First-principles data

With r²SCAN, we obtain for ZnAl2SnO6 [R3, rhombohedral] (R3-type order, 46% pairs of dissimilar atoms) an energy per atom referenced to the R3-ordered phase with 100% unlike pairs of -25.11 meV per atom.
Calculations on PdCo2RhO6 [R3, rhombohedral] (R3-type order, 25% pairs of dissimilar atoms) with r²SCAN (remark: doubtful: it includes the strain energy of another functional's geometry) yield an energy per atom referenced to the R3-ordered phase with 100% unlike pairs of -4.712 meV per atom.
With MS-B86bl, we obtain for NaLu2NbO6 [R3, rhombohedral] (R3-type order, 25% pairs of dissimilar atoms) (remark: doubtful: it includes the strain energy of another functional's geometry) an energy per atom referenced to the R3-ordered phase with 100% unlike pairs of 21.76 meV per atom.
Calculations on LiSc2BiO6 [R3, rhombohedral] (R3-type order, 25% pairs of dissimilar atoms) with r2SCAN+D3(BJ) yield an energy per atom referenced to the R3-ordered phase with 100% unlike pairs of -17.13 meV per atom.
With r²SCAN, we obtain for KScBi2O6 [R3, rhombohedral] (R3-type order, 50% pairs of dissimilar atoms) an energy per atom referenced to the R3-ordered phase with 100% unlike pairs of -9.036 meV per atom.
Calculations on KYIn2Cl6 [R3] (R3 order with 40% unlike pairs) with r²SCAN (remark: doubtful: a label or description may not fit the structure that was computed) yield an energy per atom referenced to the R3-ordered phase with 100% unlike pairs of 6.976 meV per atom.
Calculations on Mg2AgO6I [R3, rhombohedral] (R3-type order, 25% pairs of dissimilar atoms) with HSE06 (remark: doubtful: it includes the strain energy of another functional's geometry) yield an energy per atom referenced to the R3-ordered phase with 100% unlike pairs of 48.43 meV per atom.